Computed values

ordered Zr0.5Ti0.5Ge (#38), ε_biax = -1% in the (001) plane
functional: AM05
density of states within about 0.2 eV of the Fermi level: 0.404 states/eV per atom

ordered InP0.5Sb0.5 (#8)
functional: PBEsol
density of states within about 0.2 eV of the Fermi level: 0.412 states/eV per atom